Computed values

| Crystal | Space group | Case | Theory | Remark | Result |
|---|---|---|---|---|---|
| NaGaGeAs2 | R3m | - | r2SCAN+rVV10 | - | mean atomic volume 22.8 Å³ per atom |
| monoclinic Hg3S2O7 | C2 | - | rev-vdW-DF2 | - | net magnetization 0.00 μ_B/atom |
| tetragonal ordered MgSn0.5Ge0.5Sb2(1 1 0) | I-4 | - | r2SCAN | may be polar | surface energy σ 0.64 J/m2 |
| orthorhombic AlSi4C4N | Pmc21 | - | r2SCAN+rVV10 | - | mean atomic volume 10.3 Å³ per atom |
| hexagonal Ir3HfB4 | P63/m | - | r2SCAN | - | formation energy from the elements -0.56 eV/atom |
| orthorhombic rubidium dimolybdate | Cmce | - | r2SCAN | - | net magnetization 0.00 μ_B/atom |
| tetragonal PtZnS2 | P42/mmc | - | r2SCAN | - | net magnetization 0.00 μ_B/atom |
| coesite (silicon(IV) oxide) | - | temperature: 600 | r2SCAN | - | c-axis phonon thermal conductivity κph at T = 600 K (Boltzmann transport equation, r²SCAN meta-GGA) 4.99 W/m-K |
| tetragonal SnMgAg2Te4 | I-4 | temperature: 900, carriers: electrons, doping: 19 | r2SCAN's bands with HSE06's correction to the gap (with spin-orbit coupling) | - | computed Eg^SOC 0.91 eV |
| orthorhombic perovskite sodium magnesium hydride(1 0 1) | - | - | r2SCAN | - | surface energy σ 0.51 J/m2 |
| Ge2Se3 | R-3m | - | r2SCAN | - | ratio of the second-largest to the largest principal plasma energy 1; solar-weighted absorptance of a planar surface 53 %; T_vis (daylight, 10 nm thick film) 32 %; plasmonic quality factor −ε1/ε2 at 633 nm 0.00; reflectance R at λ = 633 nm 42 %; polarization-dependent reflectance difference (633 nm) 2 points |
| V3MoN4 | P63/mmc | (10-14) surface | r2SCAN | - | surface energy σ 2.60 J/m2 |
| hexagonal MoNiN2 | P63/mmc | compare: mixture | LDA | - | V_LDA 8.85 Å³ per atom; LDA formation energy -0.473 eV/atom; LDA max. site moment 0.00 μB |
| orthorhombic OsCoRe3 | Cmcm | - | HSE06 | - | computed E_gap 0.00 eV |
| tetragonal K4TeO5 | I4 | - | r2SCAN | - | net magnetization 0.00 μ_B/atom |
| beta′-Mg9Si5(10-12) | - | - | r2SCAN | - | work function 4.17 eV |
| WAs2Te2 | P3m1 | - | r2SCAN+rVV10 | - | mean atomic volume 25.9 Å³ per atom |
| Ba3LaLu2ScO9 | R3 | temperature: 300 | HSE06 | - | lattice thermal conductivity (LTC) along the highest-LTC direction, HSE06-BTE, 300 K 1.86 W/m-K; orientation-averaged phonon thermal conductivity at room temperature excluding phonon-isotope scattering (BTE with the HSE06 hybrid functional) 1.58 W/m-K; 4ph share of the total scattering rate of heat-carrying phonons at room temperature (HSE06 phonon BTE) 16.7 %; Λ50 at room temperature (phonon BTE, HSE06) 36.4 nm; κph(300 K) along a from HSE06 Boltzmann transport calculations 1.44 W/m-K; BTE-calculated LTC along the b axis at room temperature using HSE06 1.44 W/m-K |
| monoclinic WCrO4 | C2/m | - | r2SCAN | - | mean atomic volume 10.4 Å³ per atom |
| rhombohedral Be7V3Si2 | R3m | - | r2SCAN | - | formation energy from the elements -0.26 eV/atom |
| hexagonal ordered Na1.5Li1.5Ge | P63/mcm | - | r2SCAN, for the best-conducting or the mean polarisation | - | lowest plasmon energy for the most conductive or the average polarisation 10.87 eV |
| monoclinic ordered Sn0.5Ge0.5Se | P21/c | - | r2SCAN+rVV10 | - | bulk modulus B 31 GPa |
| rhombohedral Pt3Mg2O8 | R3m | - | DD-r2SCANH with spin-orbit coupling | - | DD-r²SCANH direct–fundamental gap difference Eg,dir − Eg 0.00 eV |
| rhombohedral Al4FeMnN6 | R3m | - | PBEsol | the magnetic order is undecided | largest atomic magnetic moment 1.35 μB; μ_0M_s 0.13 T; magnitude of the spin polarization at the Fermi level 31 %; energy of the lowest non-ferromagnetic order relative to the ferromagnetic state 0.0 meV per magnetic atom |